Computed values

MACE-MPA-0 (machine-learned potential) predicts that LaLu₂AlO₆ (Pmn2₁) has a K0 of 123 GPa.